First-principles data

With hybrid DFT (HSE06), we obtain for Zr(i) diffusion in monoclinic hafnium oxide (path: the lowest for long-range travel along one line, charge +4) (remark: a rival form or path lies close; not checked against measurements) a migration volume (positive if pressure raises the barrier) of 5.5 Å^3, a biaxial strain sensitivity of the activation energy for migration, (001) plane, tension positive of 47 meV/% and a strain coefficient of the migration energy under uniaxial tension along [100] of -60 meV/%.
With DFT (r2SCAN), we obtain for hydrogen in an interstitial position in tetragonal TiAlN2 (I41/amd, No. 141) (alternative low-energy site, H coordinated by 1 N, 1.00 Å from the nearest ideal N position) (remark: rough, from a coarse k-mesh) a defect relaxation volume of 3.9 Å^3.
With B2GP-PLYP-D3(BJ)//ωB97X-D3(BJ), we obtain for the gas-phase dissociative electron attachment e⁻ + Mo(NtBu)2(NH2)2 → Mo(NtBu)2(NH2) + NH2⁻ (remark: not checked against measurements) a thermodynamic threshold energy at 0 K of 3.12 eV.
With r2SCAN+rVV10, we obtain for a free-standing (101) film of 7 cation layers cut from polar orthorhombic (Pca21) Hf0.5Zr0.5O2 (polar axis c, Hf and Zr in alternate planes, bare) (remark: not checked against measurements) an effective coordination number (ECoN) of cation layer 1 from the positive polar face of 5.2, an effective coordination number (ECoN) of cation layer 2 from the positive polar face of 6.6, an effective coordination number (ECoN) of cation layer 3 from the positive polar face of 6.6, an effective coordination number (ECoN) of cation layer 4 from the positive polar face of 6.5, an effective coordination number (ECoN) of cation layer 5 from the positive polar face of 6.5 and an effective coordination number (ECoN) of cation layer 6 from the positive polar face of 6.1.
Calculations on Co on Ge's site in diamond-cubic Ge (Fd-3m) (net spin 0 μB at charge +1 and 1 μB at charge 0) with hybrid DFT (HSE06) (remark: may be a broken-symmetry spin state; one charge would lose its carrier to a band; this level is far from its measurements) yield a (+/0) thermodynamic transition level above the valence band edge of -0.24 eV and a (+/0) thermodynamic transition level below the conduction band edge of 1.03 eV. Experiment gives Ge (Fd-3m) a defect level above the valence band of 0.09 eV (for Co, donor) and a defect level below the conduction band of 0.58 eV (for Co, 300 K, donor).
Calculations on BH3 adsorbed on Mo(110) precovered with 7.1 F per nm² (1.12 nm² cell) with rev-vdW-DF2 (remark: the layer rearranges into a higher form than its reference, and a lower one may exist) yield a sum of net atomic Bader charges over the adsorbate of -0.64 e, an adsorbate-induced work function change of -0.19 eV and an ω_max of the adsorbate (harmonic) of 2220 cm⁻¹.
Calculations on a Zn atom (bonded to 4 O at 1.91 to 2.11 Å) in amorphous gallium-zinc oxide (2:1 Ga:Zn) (quenched structure 2, no defects) with LAK on r2SCAN geometries (remark: such values missed their lab check; a learned potential made the glass) yield a ⁶⁷Zn quadrupolar coupling constant C_Q of 21.6 MHz.
With optB88-vdW//rev-vdW-DF2, we obtain for the reaction H2* + Cl* → HCl* + H* on Si-terminated C54-TiSi2(111) (remark: the same calculation in rev-vdW-DF2 missed its lab check; DFT didn't follow the whole path) an ETS − EIS, with the reactants adsorbed separately as the initial state of 0.99 eV.
With r2SCAN+rVV10//rev-vdW-DF2, we obtain for the surface reaction Ti(CH3)(NH2)Cl3(ads) + H(ads) → Ti(NH2)Cl3(ads) + CH4(ads) on N/Ti-terminated TiN(100) (remark: this method puts whole depositions too far uphill) a ΔE of reaction with adsorbates at infinite separation of -1.30 eV.
With ωB97M-V/C-PCM//B3LYP-D4, we obtain for the aqueous cleavage of the Si-Cl bond of Si(OSiH3)3-Cl (a cluster model of SiO2 with leftover Cl) by water (helped by HF) (3 further explicit waters, etchant at 1 mol/L, an alternative to the lowest path found, direct path with no adduct) (remark: this method missed its lab check) a Gibbs free energy barrier at 25 °C (largest rise from the reactants or any preceding minimum) of 64.8 kJ mol⁻¹.
With B2GP-PLYP-D3(BJ)//ωB97X-D3(BJ), we obtain for dissociative electron ionisation of an isolated IrOCl3 molecule into IrOCl2⁺, atomic chlorine and 2 outgoing electrons (remark: not checked against measurements) a thermodynamic threshold energy at 0 K of 11.60 eV.
Calculations on Cd on Ge's site in zinc-blende GeSi (F-43m) (with the pure elements as reservoirs) with r2SCAN with HSE06 band edges (remark: not checked against measurements) yield a defect formation energy with EF halfway between the VBM and CBM of 2.27 eV and a favored charge state for the Fermi level at the gap center of -1 e.
Calculations on a substitutional germanium impurity at the nitrogen site in beta-silicon nitride (defect charge 0, S = 1/2, N position (3 × Si, d_avg = 1.73 Å), ~C3h point symmetry) with PBEsol on HSE06 geometries (remark: this charge is never the stable one) yield a sum of Ge atomic spin populations of 0.49 electrons, a sum of N atomic spin populations of 0.37 electrons and a sum of Si atomic spin populations of 0.15 electrons.
Calculations on F on O's site in amorphous InGaZnO4 of low density (5.53 g/cm³) (charge +1, as a fluoride ion, with F bonded to In at 2.22 Å, In at 2.24 Å, In at 2.47 Å, In at 2.57 Å) with DFT (r2SCAN) (remark: a learned potential made the glass) yield a harmonic wavenumber of the highest localised defect vibration (host immobilised) of 316 cm⁻¹ and a Bader effective charge of that F of -0.81 e.
With HSE06 on r2SCAN+rVV10 geometries, we obtain for a 4-layer stack of BN in Ab Ca Ac Ca stacking (site letters run upward through the stack, cations lowercase and anions uppercase) (remark: not checked against measurements) a fraction of the CBM probability density in layer 1 from the bottom of 13 %, a fraction of the CBM probability density in layer 2 from the bottom of 34 %, a fraction of the CBM probability density in layer 3 from the bottom of 40 % and a fraction of the CBM probability density in layer 4 from the bottom of 13 %.
With scalar-relativistic r2SCAN, we obtain for an isolated pair of neutral H and Se atoms (lowest electronic state found, classical scattering by the repulsive part of the potential, Se striking H at rest, by laboratory energy) (remark: not checked against measurements) a stopping cross section due to elastic nuclear collisions at 7934 eV of 179 eV Å², a stopping cross section due to elastic nuclear collisions at 23803 eV of 233 eV Å², a stopping cross section due to elastic nuclear collisions at 79344 eV of 273 eV Å² and a stopping cross section due to elastic nuclear collisions at 238033 eV of 260 eV Å².
Calculations on a defect pair of a substitutional aluminum dopant and iron in an interstitial position in silicon-I (charge 0, spin 3/2, about Cs symmetry, nucleus: Si with 3 Si at 2.34 to 2.35 Å, 1 Al at 2.47 Å and 1 Fe at 2.76 Å, 2.76 Å from the atom with the most spin, mean of 2 alike) with r2SCAN on HSE06 geometries (remark: the isotropic part lacks core polarization) yield an isotropic part of the ²⁹Si hyperfine tensor of -11.1 MHz and an anisotropic ²⁹Si hyperfine constant b (A∥ = a + 2b) of -0.75 MHz.
Calculations on a free-standing 0.66 nm diameter [110] nanowire of CoAl (Pm-3m) (12 atoms per repeat, as Al6Co6) with r2SCAN on rescaled PBEsol geometries yield a highest atom-resolved magnetic moment of 1.59 μB, an algebraically smallest magnetic moment on any atom (largest moment defined as positive) of -0.08 μB and a sum of local magnetic moments per 12-atom cell of 6.45 μB.
With r2SCAN+SOC + Boltzmann transport with a constant mean free path, we obtain for rhombohedral La2Ir7 (R-3m, No. 166) (r2SCAN-optimized geometry) (remark: the same calculation in r2SCAN missed its lab check) an ordinary RH (B ∥ a, B → 0, 295 K) of 0.568 ×10⁻¹⁰ m³/C, an ordinary part of the weak-field Hall coefficient at 295 K for H//c (RH < 0 if electron-like) of -0.499 ×10⁻¹⁰ m³/C and an orientationally averaged weak-field ordinary Hall coefficient at 295 K of 0.212 ×10⁻¹⁰ m³/C.
Calculations on an In atom (bonded to 5 O at 2.06 to 2.24 Å) in amorphous indium-gallium oxide (1:2 In:Ga) (quenched structure 2, no defects) with DFT (r2SCAN) (remark: such values missed their lab check, which had only other elements; a learned potential made the glass) yield a C_Q(¹¹⁵In) of 117 MHz and an EFG asymmetry parameter η of 0.49.
With ωB97M-V//ωB97X-D3(BJ), we obtain for the gas-phase dissociation Si(vinyl)F⁺ → SiF + C2H3⁺ (remark: not checked against measurements) a dissociation energy at 0 K of 3.43 eV.
With r2SCAN+rVV10, we obtain for a vacuum-separated ZrO2 (112) slab containing 8 cation planes and constructed from the tetragonal structure (space group P42/nmc) (planes indexed using lattice constants 3.6, 3.6, 5.2 Å, after adsorption of 1 H2O on each face of the 37 Å² cell) (remark: not checked against measurements; it may have no barrier to the lower form; sensitive to the arrangement of H; only metastable; the k-mesh can miss a band edge) a bulk-referenced electron affinity (average of the two surfaces) of 3.09 eV.
Calculations on the reaction O-[C4H12NSi]* + MoCl5 → O-MoCl4* + [C4H12NSi]Cl* at a full inhibitor layer of bis(dimethylamino)dimethylsilane (bound by SiMe2(NMe2)2 + H* → SiC4H12N* + C2H7N; 1.9 per nm²), less one molecule per cell, on disordered RuO2 layer on Ru(0001), with 3.8 OH per nm² (a model of ruthenium's native oxide) (1.57 nm² cell, gas at 10 Pa) with transition-state theory on optB88-vdW//r2SCAN+rVV10 (remark: not checked against measurements; a lower path may exist; from a constrained structure, not a true saddle; its electronic state is in doubt; one patch of a glass that a learned potential made; with estimated vibrations) yield an Arrhenius parameter Ea for the rate constant from the adsorbed state at 400 °C of 5.22 eV, a log10 of the rate constant from the adsorbed state in s⁻¹ at 400 °C of -25.8 and a log10 of the reactive sticking probability at 400 °C of -23.0.
Calculations on gas-phase negative ion formation via e⁻ + RhI2 → RhI + I⁻ with B2GP-PLYP-D3(BJ)//ωB97X-D3(BJ) (remark: not checked against measurements; a ground state's spin is unsure) yield a thermodynamic threshold energy at 0 K of -1.07 eV.